Computed values

1. Mg<sub>2</sub>HgZn<sub>2</sub>Te<sub>5</sub> [#119], at 1.5 GPa: DFT (PBEsol) (remark: doubtful) average high-frequency dielectric constant 8.247, orientationally averaged refractive index in the long-wavelength limit 2.872
2. BeCd3Te3S [Cm], on the lattice of BeZn3Te3S: DFT (PBEsol) (remark: doubtful) average high-frequency dielectric constant 8.758, orientationally averaged refractive index in the long-wavelength limit 2.959
3. ScZnPO [P4/nmm]: DFT (PBEsol) (remark: doubtful) average high-frequency dielectric constant 12.18, orientationally averaged refractive index in the long-wavelength limit 3.490
4. LuH2S2Cl [P21/m]: r2SCAN meta-GGA average high-frequency dielectric constant 4.005, orientationally averaged refractive index in the long-wavelength limit 2.001